| Compound | Symmetry | System | Method | Remark | ⁴³Ca Fermi contact coupling [MHz] | Anisotropic ⁴³Ca hyperfine constant b (A∥ = a + 2b) [MHz] |
|---|---|---|---|---|---|---|
| β-gallium oxide | - | vacancy–calcium defect pair (VO–CaGa), charge +2, spin 1/2, on the Ga site with 4 O at a mean 1.84 Å and the O site with 3 Ga at a mean 1.91 Å, about C1 symmetry, nucleus: Ca with 5 O at 2.10 to 2.71 Å, part of the defect, 2.34 Å from the atom with the most spin | r2SCAN on HSE06 geometries | the isotropic part lacks core polarization | 3.28 | -0.14 |
| cubic Y2O3 | Ia-3 | Ca on Y's site next to N on O's site, charge +1, spin 1/2, on the Y site with 6 O at a mean 2.28 Å, about C1 symmetry, nucleus: Ca with 5 O at 2.27 to 2.33 Å and 1 N at 2.36 Å, part of the defect, 2.36 Å from the atom with the most spin | HSE06 | the isotropic part lacks core polarization | 1.40 | -1.36 |
| alpha-Al2O3 | R-3c | Ca on Al's site next to a vacancy of Al, charge -3, spin 1/2, about C1 symmetry, nucleus: Ca with 6 O at 2.07 to 2.35 Å, part of the defect, 2.07 Å from the atom with the most spin | DD-PBE0 on HSE06 geometries | the isotropic part lacks core polarization | -17.4 | -4.17 |